[r²SCAN] K3V5O14 (P31m), (10-11) surface (remark: may be polar): surface energy = 0.55 J/m²
[r²SCAN] orthorhombic Nb₃GaC (001) surface (Cmcm, #63): surface energy = 2.56 J/m²
[r²SCAN] beta-Ta (P42/mnm), (210) surface: surface energy = 2.85 J/m² [measured: Ta (bcc, Im-3m): mean surface energy = 2.9 J/m² (value for 0 K)]
[r²SCAN] rhombohedral AlSbO₃ (10-11) surface (R3m, #160) (remark: may be polar): surface energy = 1.21 J/m²
[r²SCAN] tetragonal Fe₆CoAl (111) surface (P4/mmm, #123): surface energy = 2.49 J/m²
[r²SCAN] Zr4CuGe (P4/mcc), (201) surface: surface energy = 1.93 J/m²
[r²SCAN] ThRuSiN (P4/nmm), (001) surface: surface energy = 1.14 J/m²
[r²SCAN] monoclinic Ti₅TaC₃ (20-1) surface (C2/m, #12): surface energy = 2.60 J/m²